r²SCAN run on BaSr2Ag2Sn2 (R-3m, rhombohedral) finished: shear modulus = 21.0 GPa, Young's modulus = 51.6 GPa, Poisson ratio (ν) = 0.23, crystal density = 5.56 g/cm³, modulus of hydrostatic compression = 29.3 GPa, universal anisotropy = 0.52